Q: What does mBEEF give for monoclinic Y4Si5Ge (#12) (remark: doubtful: it includes the strain energy of another functional's geometry)?
A: The mixing enthalpy with respect to Immm Y2Ge3 and Immm Y2Si3 is -0.916 meV atom⁻¹.